Computed values

With HSE06 hybrid DFT, we obtain for gallium-site indium (InGa) (4-fold site) in orthorhombic YRh2Ga2 (#67) (1 in every 12 substituted) a ΔE_sub of 0.6 eV. Calculations on the (001) surface of Lu5Ir2 (C2/c) (10.4 Å film) with r2SCAN meta-GGA yield a N(E) within ~0.2 eV of E_F of 0.839 states/eV per atom. Calculations on phosphorus-site sulfur (SP) (next to 1 Al and 3 Ga) in trigonal Ga2AlBP4 (#156) (1 in every 16 substituted) with r2SCAN meta-GGA yield a lattice parameter a of 3.705 angstrom, a unit-cell edge length c of 12.28 angstrom, a mean dopant-site bond length (CN = 4) of 2.399 angstrom and a per-atom volume change ΔV/V_0 of 0.238 %. Calculations on the (10-11) facet of rhombohedral Li2CaAg2As2 (#166) (t_film = 7.5 Å) with SCAN+rVV10 (remark: doubtful: it includes the strain energy of another functional's geometry) yield a surface energy σ of 1.0 J m-2. Calculations on monoclinic Ti6CoRu7Al2 (#5) with r2SCAN meta-GGA yield a density of 8.245 g/cm3, an average nearest-neighbour interatomic distance of 2.597 angstrom, a lattice parameter a of 6.066 angstrom, a lattice parameter b of 12.13 angstrom, a unit-cell edge length c of 6.063 angstrom and an interaxial angle β in the conventional cell of 90.15 deg. Calculations on a neutral vacant cesium site (VCs) in trigonal CsGaBiH (#156) (36-atom cell, μ_i = μ_i(pure element)) with DFT (PBEsol) (remark: doubtful) yield an energy of formation of 2.1 eV. Calculations on a neutral calcium-on-silver antisite (CaAg) in cubic CaAgZn4 (#216) (24-atom supercell) with DFT-LDA yield a N(E) within ~0.4 eV of E_F of 0.381 states/eV per atom. With WC, we obtain for Hg substituting for Ag in YAgS2 (P2/m) (1 in 8) (remark: doubtful) a net spin magnetization integrated over the cell of 0.000 μB and a largest atomic spin magnetic moment of 0.000 μB. With DFT-LDA, we obtain for Zr3Ni (Cmcm) a calculated VBM–CBM gap of 0.0 eV. With HSE06+D3(BJ), we obtain for sulfur-site arsenic (AsS) (site 4 of 7) in trigonal Hf3ZrS7Te (#156) (1 in every 28 substituted) a N(E) within ~0.4 eV of E_F of 0.122 states/eV per atom. With DFT (PBEsol), we obtain for the (001) facet of tetragonal MnFe4 (#139) (t_film = 7.0 Å) a WF of 4.0 eV. Calculations on trigonal RhCoCu2Al6 (#156) with PET-OMat-S (machine-learned potential) yield a cell volume per atom of 15 Å³ per atom.